Computed values

InAl3P2As2(010) surface in Cm, No. 8, thickness t = 10.0 Å by HSE06 => valence band maximum below the vacuum level 5.89 eV
Mg2AgGaSe4(100) surface in I-42m, No. 121, thickness t = 6.0 Å by mBEEF => valence band maximum below the vacuum level 6.23 eV
ZrPt2S2Se4 in Cm, No. 8, two-dimensional crystal, 4-layer-thick film by r²SCAN+rVV10 (remark: doubtful) => valence band maximum below the vacuum level 5.89 eV
Cd3SSeTe in Cc, (010) surface, 11.3 Å film by PBEsol => valence band maximum below the vacuum level 5.57 eV
CaPbO3(001) surface in Pnma, No. 62, thickness t = 8.5 Å by r²SCAN+rVV10 => valence band maximum below the vacuum level 6.31 eV
double perovskite La2CoPtO6(010) surface, thickness t = 5.8 Å by PBEsol => valence band maximum below the vacuum level 4.50 eV
CaZrO3(11-20) surface in R3c, No. 161, thickness t = 11.3 Å by PBEsol => valence band maximum below the vacuum level 5.99 eV
alpha-CuAlBr4(101) surface, thickness t = 10.0 Å by GAM => valence band maximum below the vacuum level 5.79 eV